DFT results

With GGA-PBEsol, we obtain for Fe2Co3Pt3 (Fmmm) (on the lattice of Fe2Co3Ni3) (remark: doubtful) a spin polarization near the Fermi level of 2.80 %.
Calculations on hexagonal MoLa2N2O2 (P-6m2, hexagonal) (at 2.5 GPa) with r²SCAN (remark: doubtful) yield a spin polarization near the Fermi level of 2.01 %.
With GGA-PBE, we obtain for tetragonal Sn2Cr5ScC2 (I4/mmm, tetragonal) a spin polarization near the Fermi level of -62.66 % and a largest on-site spin moment of 1.917 μB.
With GGA-PBE, we obtain for cubic NiO (Fm-3m, cubic) (-1.2% biaxial strain in the (001) plane) (remark: not the ground state) a spin polarization near the Fermi level of -4.45 % and a direction-averaged in-plane stress σ_ip (positive for tension) of -1.921 GPa.
With GGA-PBE, we obtain for monoclinic NiFe3Sb3As5 (Pm, monoclinic) a spin polarization near the Fermi level of 5.27 % and a largest on-site spin moment of 0.562 μB.
Calculations on DyFeCo4 (P-6m2) with GGA-PBEsol yield a spin polarization near the Fermi level of -79.96 % and a largest on-site spin moment of 4.595 μB.
Calculations on rhombohedral Cr3TiO6 (R3, rhombohedral) (+2% uniaxial strain along [1-100], other dimensions held) with GGA-PBEsol yield a spin polarization near the Fermi level of -99.48 %, a largest on-site spin moment of 2.221 μB, an E_strained − E_unstrained of 3.521 meV atom⁻¹ and a uniaxial stress (tension positive) of 5.907 GPa.
Calculations on tetragonal NiCo2Fe (P4/mmm, tetragonal) (on the lattice of FePt2Ni) with GGA-PBE yield a spin polarization near the Fermi level of -69.62 %, a largest on-site spin moment of 2.917 μB, an orientationally averaged unscreened plasma frequency of 5.900 eV, an in-plane Drude plasma frequency of 5.876 eV, a ħω_p,c of 5.949 eV and an orientation-averaged ρλ product of 7.486 10⁻¹⁶ Ω m².